{"formula": "HgCu2SiS4", "sg": "Pmn21, No. 31", "case": "Mn_{Si} defect, 1 out of 4", "xc": "HSE12s", "remark": "doubtful: the cells may be in different spin or electronic states, so their differences needn't come from the stated change", "calculated width of the largest electronic gap close to E_F [eV]": 1.099, "calculated E_LUMO − E_HOMO [eV]": 0.283, "largest single-site spin moment (m_max) [Bohr magnetons]": 4.384}
{"formula": "chalcopyrite SnZnP2", "sg": "I-42d, No. 122", "case": "Ni_{Sn} defect, 1 out of 10", "xc": "HSE06+SOC", "calculated width of the largest electronic gap close to E_F [eV]": 0.522, "net μ_spin per cell [Bohr magnetons]": 2.004, "largest single-site spin moment (m_max) [Bohr magnetons]": 1.032, "highest atom-resolved orbital moment m_L in absolute value [Bohr magnetons]": 0.144, "expt.": "undoped SnZnP2 (chalcopyrite, I-42d): band gap 1.66 eV (at Γ)"}
{"formula": "SnPS3", "sg": "P21/c, No. 14", "case": "Te_{P} defect, 1 out of 8", "xc": "HSE06 hybrid DFT", "calculated width of the largest electronic gap close to E_F [eV]": 1.196, "calculated E_LUMO − E_HOMO [eV]": 1.119, "net μ_spin per cell [Bohr magnetons]": 1, "largest single-site spin moment (m_max) [Bohr magnetons]": 0.381}
{"formula": "AlScN2", "sg": "R3m, No. 160", "case": "C_{N} defect (next to 4 Sc), 1 out of 16", "xc": "HSE06 hybrid DFT", "calculated width of the largest electronic gap close to E_F [eV]": 2.324, "calculated E_LUMO − E_HOMO [eV]": 0.000, "net μ_spin per cell [Bohr magnetons]": 1, "largest single-site spin moment (m_max) [Bohr magnetons]": 0.382}